DFT results

ZrO<sub>2</sub> with the monoclinic P21/c structure, Sr acceptors on 3.12% of the cation sublattice, O-site vacancies (1.56%) providing charge compensation, polar-phase (001) in-plane lattice, ε<sub>∥</sub> = -2%, this phase in its lowest-energy epitaxial orientation, single quasirandom Zr<sub>31</sub>SrO<sub>63</sub> supercell | HSE06 on r2SCAN+rVV10 geometries (remark: not checked against measurements) | energy relative to the polar orthorhombic Pca2_1 film: -35.1 meV per formula unit
antipolar orthorhombic (Pbca) HfO2 with Mg on 3.12% of the cation sites and compensating vacancies on 1.56% of the O sites, clamped to the polar phase's (111) plane at +3% biaxial strain, in its own lowest orientation, one quasi-random Hf31MgO63 cell | r2SCAN meta-GGA (remark: not checked against measurements) | energy relative to the polar orthorhombic Pca2_1 film: 8.4 meV per formula unit
Hf<sub>0.5</sub>Zr<sub>0.5</sub>O<sub>2</sub> + 6.25 at.% Al (cation basis), orthorhombic Pbca, antipolar, with 1.56% of O sites empty to balance the dopant charge, polar-phase (001) in-plane lattice, ε<sub>∥</sub> = -1%, this phase in its lowest-energy epitaxial orientation, single quasirandom Hf<sub>15</sub>Zr<sub>15</sub>Al<sub>2</sub>O<sub>63</sub> supercell | r2SCAN meta-GGA (remark: not checked against measurements) | energy relative to the polar orthorhombic Pca2_1 film: -3.1 meV per formula unit
Ge-doped m-Hf<sub>0.5</sub>Zr<sub>0.5</sub>O<sub>2</sub> (P21/c), 6.25 cat% Ge, polar-phase (111) in-plane lattice, ε<sub>∥</sub> = +1%, this phase in its lowest-energy epitaxial orientation, single quasirandom Hf<sub>15</sub>Zr<sub>15</sub>Ge<sub>2</sub>O<sub>64</sub> supercell | r2SCAN+rVV10 (remark: not checked against measurements; the monoclinic phase is strongly distorted) | energy relative to the polar orthorhombic Pca2_1 film: 35.3 meV per formula unit
antipolar HfO<sub>2</sub>, orthorhombic, SG 61 (Pbca), -1% biaxial strain relative to the polar phase's (001) plane, lowest-energy orientation for this phase | GGA-PBEsol (remark: not checked against measurements) | energy relative to the polar orthorhombic Pca2_1 film: -22.3 meV per formula unit
polar orthorhombic (Pca21) Hf<sub>0.5</sub>Zr<sub>0.5</sub>O<sub>2</sub> with Ti on 6.25% of the cation sites, polar-phase (111) in-plane lattice, ε<sub>∥</sub> = +2%, this phase in its lowest-energy epitaxial orientation, single quasirandom Hf<sub>15</sub>Zr<sub>15</sub>Ti<sub>2</sub>O<sub>64</sub> supercell | HSE06 on r2SCAN+rVV10 geometries (remark: not checked against measurements) | energy relative to the polar orthorhombic Pca2_1 film: 0.0 meV per formula unit
antipolar orthorhombic (Pbca) ZrO2 with Ge on 6.25% of the cation sites, clamped to the polar phase's (001) plane at -3% biaxial strain, in its own lowest orientation, one quasi-random Zr30Ge2O64 cell | r2SCAN+rVV10 (remark: not checked against measurements) | energy relative to the polar orthorhombic Pca2_1 film: -46.6 meV per formula unit
t-Hf<sub>0.5</sub>Zr<sub>0.5</sub>O<sub>2</sub> (P42/nmc), polar-phase (001) in-plane lattice, ε<sub>∥</sub> = +1%, this phase in its lowest-energy epitaxial orientation, single quasirandom Hf<sub>16</sub>Zr<sub>16</sub>O<sub>64</sub> supercell | HSE06 on r2SCAN+rVV10 geometries (remark: the same calculation in r2SCAN+rVV10 missed its lab check) | energy relative to the polar orthorhombic Pca2_1 film: 61.4 meV per formula unit
polar orthorhombic (Pca21) HfO2 with Al on 6.25% of the cation sites and compensating vacancies on 1.56% of the O sites, clamped to the polar phase's (001) plane at -3% biaxial strain, in its own lowest orientation, one quasi-random Hf30Al2O63 cell | r2SCAN meta-GGA (remark: not checked against measurements) | energy relative to the polar orthorhombic Pca2_1 film: -54.9 meV per formula unit
vacancy-compensated Mg-doped Pca2₁ Hf<sub>0.5</sub>Zr<sub>0.5</sub>O<sub>2</sub>, Mg on 3.12% of cation sites and vacancies on 1.56% of O sites, polar-phase (001) in-plane lattice, ε<sub>∥</sub> = 0%, this phase in its lowest-energy epitaxial orientation, single quasirandom Zr<sub>16</sub>Hf<sub>15</sub>MgO<sub>63</sub> supercell | r2SCAN+rVV10 (remark: not checked against measurements) | energy relative to the polar orthorhombic Pca2_1 film: 0.0 meV per formula unit
Hf<sub>0.5</sub>Zr<sub>0.5</sub>O<sub>2</sub> + 6.25 at.% Gd (cation basis), orthorhombic Pbca, antipolar, with 1.56% of O sites empty to balance the dopant charge, polar-phase (111) in-plane lattice, ε<sub>∥</sub> = +1%, this phase in its lowest-energy epitaxial orientation, single quasirandom Hf<sub>15</sub>Zr<sub>15</sub>Gd<sub>2</sub>O<sub>63</sub> supercell | DFT-LDA (remark: not checked against measurements) | energy relative to the polar orthorhombic Pca2_1 film: -11.3 meV per formula unit
polar orthorhombic (Pca21) HfO2 with Ca on 3.12% of the cation sites and compensating vacancies on 1.56% of the O sites, clamped to the polar phase's (001) plane at +1% biaxial strain, in its own lowest orientation, one quasi-random Hf31CaO63 cell | DFT-LDA (remark: not checked against measurements) | energy relative to the polar orthorhombic Pca2_1 film: -5.6 meV per formula unit
antipolar orthorhombic (Pbca) HfO2 with Ba on 3.12% of the cation sites and compensating vacancies on 1.56% of the O sites, clamped to the polar phase's (111) plane at +3% biaxial strain, in its own lowest orientation, one quasi-random Hf31BaO63 cell | r2SCAN meta-GGA (remark: not checked against measurements) | energy relative to the polar orthorhombic Pca2_1 film: 3.9 meV per formula unit
polar orthorhombic (Pca21) HfO<sub>2</sub> with Ti on 6.25% of the cation sites, polar-phase (001) in-plane lattice, ε<sub>∥</sub> = -2%, this phase in its lowest-energy epitaxial orientation, single quasirandom Hf<sub>30</sub>Ti<sub>2</sub>O<sub>64</sub> supercell | DFT-LDA (remark: not checked against measurements) | energy relative to the polar orthorhombic Pca2_1 film: -22.8 meV per formula unit
monoclinic (P21/c) Hf0.5Zr0.5O2 with La on 6.25% of the cation sites and compensating vacancies on 1.56% of the O sites, clamped to the polar phase's (001) plane at 0% biaxial strain, in its own lowest orientation, one quasi-random Hf15Zr15La2O63 cell | GGA-PBEsol (remark: not checked against measurements) | energy relative to the polar orthorhombic Pca2_1 film: -23.4 meV per formula unit
tetragonal (P42/nmc) Hf0.5Zr0.5O2 with Ca on 3.12% of the cation sites and compensating vacancies on 1.56% of the O sites, clamped to the polar phase's (111) plane at -3% biaxial strain, in its own lowest orientation, one quasi-random Zr16Hf15CaO63 cell | r2SCAN+rVV10 (remark: this method missed its lab check; the tetragonal cell is distorted, and is tetragonal only on average) | energy relative to the polar orthorhombic Pca2_1 film: -23.9 meV per formula unit
antipolar orthorhombic (Pbca) ZrO2 with Sc on 6.25% of the cation sites and compensating vacancies on 1.56% of the O sites, clamped to the polar phase's (111) plane at 0% biaxial strain, in its own lowest orientation, one quasi-random Zr30Sc2O63 cell | r2SCAN meta-GGA (remark: not checked against measurements) | energy relative to the polar orthorhombic Pca2_1 film: -6.6 meV per formula unit
polar orthorhombic (Pca21) Hf0.5Zr0.5O2 with Ce on 6.25% of the cation sites, clamped to the polar phase's (111) plane at +1% biaxial strain, in its own lowest orientation, one quasi-random Hf15Zr15Ce2O64 cell | GGA-PBEsol (remark: not checked against measurements) | energy relative to the polar orthorhombic Pca2_1 film: 0.0 meV per formula unit
gallium-doped tetragonal Hf<sub>0.5</sub>Zr<sub>0.5</sub>O<sub>2</sub> (space group P42/nmc) with Ga on 6.25% of its cation sites and compensating vacancies on 1.56% of its O sites, polar-phase (111) in-plane lattice, ε<sub>∥</sub> = +2%, this phase in its lowest-energy epitaxial orientation, single quasirandom Hf<sub>15</sub>Zr<sub>15</sub>Ga<sub>2</sub>O<sub>63</sub> supercell | r2SCAN meta-GGA (remark: the same calculation in r2SCAN+rVV10 missed its lab check; the tetragonal cell is distorted, and is tetragonal only on average) | energy relative to the polar orthorhombic Pca2_1 film: 3.3 meV per formula unit
HfO<sub>2</sub> + 3.12 at.% Sr (cation basis), orthorhombic Pbca, antipolar, with 1.56% of O sites empty to balance the dopant charge, polar-phase (111) in-plane lattice, ε<sub>∥</sub> = +2%, this phase in its lowest-energy epitaxial orientation, single quasirandom Hf<sub>31</sub>SrO<sub>63</sub> supercell | r2SCAN+rVV10 (remark: not checked against measurements) | energy relative to the polar orthorhombic Pca2_1 film: -9.4 meV per formula unit
magnesium-doped tetragonal ZrO<sub>2</sub> (space group P42/nmc) with Mg on 3.12% of its cation sites and compensating vacancies on 1.56% of its O sites, polar-phase (111) in-plane lattice, ε<sub>∥</sub> = -2%, this phase in its lowest-energy epitaxial orientation, single quasirandom Zr<sub>31</sub>MgO<sub>63</sub> supercell | r2SCAN meta-GGA (remark: the same calculation in r2SCAN+rVV10 missed its lab check) | energy relative to the polar orthorhombic Pca2_1 film: 0.9 meV per formula unit
ZrO<sub>2</sub> with the monoclinic P21/c structure, Ca acceptors on 3.12% of the cation sublattice, O-site vacancies (1.56%) providing charge compensation, polar-phase (001) in-plane lattice, ε<sub>∥</sub> = +3%, this phase in its lowest-energy epitaxial orientation, single quasirandom Zr<sub>31</sub>CaO<sub>63</sub> supercell | GGA-PBEsol (remark: not checked against measurements) | energy relative to the polar orthorhombic Pca2_1 film: -108.0 meV per formula unit
tetragonal (P42/nmc) HfO2 with uncompensated vacancies on 3.12% of the O sites, clamped to the polar phase's (001) plane at 0% biaxial strain, in its own lowest orientation, Hf32O62 cell | r2SCAN meta-GGA (remark: the same calculation in r2SCAN+rVV10 missed its lab check; the tetragonal cell has distorted in this method) | energy relative to the polar orthorhombic Pca2_1 film: 66.6 meV per formula unit
ZrO<sub>2</sub> with the monoclinic P21/c structure, Y acceptors on 6.25% of the cation sublattice, O-site vacancies (1.56%) providing charge compensation, polar-phase (001) in-plane lattice, ε<sub>∥</sub> = +3%, this phase in its lowest-energy epitaxial orientation, single quasirandom Zr<sub>30</sub>Y<sub>2</sub>O<sub>63</sub> supercell | r2SCAN+rVV10 (remark: not checked against measurements) | energy relative to the polar orthorhombic Pca2_1 film: -87.8 meV per formula unit